{"compound": "tetragonal TaZr4C5", "space_group": "No. 87", "method": "DFT (LDA)", "remark": "doubtful: it includes the strain energy of another functional's geometry", "formation energy per atom [eV per atom]": -0.96}
{"compound": "trigonal Al9Cu4Ni2", "space_group": "No. 164", "method": "DFT-r2SCAN", "formation energy per atom [eV per atom]": -0.37}
{"compound": "trigonal In2Au2Sb", "space_group": "No. 156", "method": "WC", "remark": "doubtful: it includes the strain energy of another functional's geometry", "formation energy per atom [eV per atom]": -0.03}
{"compound": "tetragonal PtZr8", "space_group": "No. 139", "method": "DFT-r2SCAN", "formation energy per atom [eV per atom]": -0.18}
{"compound": "tetragonal Sc4AsSe3", "space_group": "No. 139", "method": "DFT-HSE06", "formation energy per atom [eV per atom]": -1.75}
{"compound": "tetragonal Mo5Nb2", "space_group": "No. 139", "method": "DFT-HSE06", "formation energy per atom [eV per atom]": -0.11}
{"compound": "LaSn2TaO6", "space_group": "Fm-3m", "method": "SevenNet-0 (machine-learned potential)", "formation energy per atom [eV per atom]": -2.09}
{"compound": "NbV7C8", "space_group": "P3m1", "method": "DFT-r2SCAN", "formation energy per atom [eV per atom]": -0.07}
{"compound": "monoclinic Au2Ag4Pd3Mn2", "space_group": "No. 12", "system": "moments aligned ferromagnetically", "method": "DFT-PBEsol", "formation energy per atom [eV per atom]": -0.06}
{"compound": "orthorhombic Cd2PbSe2Te", "space_group": "No. 71", "method": "DFT (LDA)", "remark": "doubtful: it includes the strain energy of another functional's geometry", "formation energy per atom [eV per atom]": -0.38}
{"compound": "rhombohedral InAg2LiCl6", "space_group": "No. 146", "method": "r2SCAN-L", "remark": "doubtful: it includes the strain energy of another functional's geometry", "formation energy per atom [eV per atom]": -1.17}
{"compound": "monoclinic SnGeSe4", "space_group": "No. 12", "method": "revTPSS", "remark": "doubtful: it includes the strain energy of another functional's geometry", "formation energy per atom [eV per atom]": -0.28}
{"compound": "hexagonal GaCdHf4N2", "space_group": "No. 187", "method": "rSCAN", "remark": "doubtful: it includes the strain energy of another functional's geometry", "formation energy per atom [eV per atom]": -1.19}
{"compound": "rhombohedral Sr2TeI2", "space_group": "No. 166", "method": "r2SCAN+rVV10", "formation energy per atom [eV per atom]": -2.13}
{"compound": "hexagonal GaMo3C2", "space_group": "No. 194", "method": "DFT-HSE06", "formation energy per atom [eV per atom]": -0.02}
{"compound": "orthorhombic AgPtIr2Mo4", "space_group": "No. 25", "method": "optB88-vdW", "remark": "doubtful: it includes the strain energy of another functional's geometry", "formation energy per atom [eV per atom]": -0.11}
{"compound": "monoclinic Au2GeSe3", "space_group": "No. 9", "method": "DFT-r2SCAN", "remark": "doubtful: it includes the strain energy of another functional's geometry", "formation energy per atom [eV per atom]": -0.12}
{"compound": "CrNi8", "space_group": "I4/mmm", "method": "DFT-PBEsol", "formation energy per atom [eV per atom]": -0.01}
{"compound": "trigonal GaV6Ta4Si", "space_group": "No. 164", "method": "DFT-PBEsol", "formation energy per atom [eV per atom]": -0.28}
{"compound": "rhombohedral Bi2Te3", "space_group": "No. 166", "method": "DFT-PBEsol", "formation energy per atom [eV per atom]": 0.00, "experiment": "formation enthalpy -18.75 kcal/mol (298 K, thermochemical measurement)"}
{"compound": "monoclinic WAsS5", "space_group": "No. 15", "method": "MACE-MPA-0 (machine-learned potential)", "formation energy per atom [eV per atom]": -0.07}
{"compound": "Rh2Au", "space_group": "P-3m1", "method": "DFT-r2SCAN", "formation energy per atom [eV per atom]": 0.13}
{"compound": "monoclinic PbAg4", "space_group": "No. 12", "method": "DFT-r2SCAN", "formation energy per atom [eV per atom]": 0.07}
{"compound": "rhombohedral CrVW3N5", "space_group": "No. 160", "method": "PET-OMat-S (machine-learned potential)", "remark": "not the ground state", "formation energy per atom [eV per atom]": -0.25}